{"compound": "delafossite CuSmO₂", "system": "conduction-band electrons", "method": "DFT-HSE06", "Seebeck coefficient α for a doping density of 1e+18/cm³ at 300 K [uV/K]": -545, "Seebeck coefficient α for a doping density of 1e+19/cm³ at 300 K [uV/K]": -348, "Seebeck coefficient α for a doping density of 1e+20/cm³ at 300 K [uV/K]": -163, "Seebeck coefficient α for a doping density of 1e+21/cm³ at 300 K [uV/K]": -45}
{"compound": "strontium manganese tin oxide (Sr₂MnSn₂O₈)", "space_group": "C2/m, No. 12", "system": "T/K = 300", "method": "r2SCAN+U", "phononic part of the thermal conductivity for heat flow along the crystallographic a axis [W/m-K]": 7.7, "phonon thermal conductivity along b [W/m-K]": 12, "c-axis phonon thermal conductivity k_ph [W/m-K]": 10}
{"compound": "calcium lanthanum chromium oxide (CaLaCr₂O₆)", "space_group": "Pmn2₁, No. 31", "method": "DFT-HSE06", "electronic contribution to the dielectric constant": 5.98, "refractive index n": 2.45, "refractive index anisotropy (Δn)": 0.277, "sub-gap reflectivity R": 0.176, "electronic part of the polarisability (α_el) [Å³ per formula unit]": 16.6}
{"compound": "CuNbN2", "space_group": "R-3m", "system": "electrons", "method": "r2SCAN + SOC", "remark": "The undoped crystal's own electrons and holes change the coefficient by 10 μV/K or more up to 10¹⁸ per cm³ at 600 K and up to 10¹⁹ at 900 K, and the second set's often at heavier doping and lower temperature too. Those values hang on the gap, and on giving electrons and holes the same relaxation time. r2SCAN usually makes a gap too narrow. HSE06 gives these bands a gap of 1.12 eV", "max. power factor/τ (Seebeck magnitude ≥ 100 μV/K, T = 300 K) [×10¹⁰ W/(m K² s)]": 11, "max. power factor/τ (Seebeck magnitude ≥ 100 μV/K, T = 600 K) [×10¹⁰ W/(m K² s)]": 43}